{"compound": "Sb₄Te₃", "space_group": "R3̄m, no. 166", "system": "antimony-site arsenic (As(Sb)) (6-fold site), 1 in every 28 substituted", "method": "PBEsol+D3", "computed energy gap between occupied and unoccupied states [eV]": 0.134}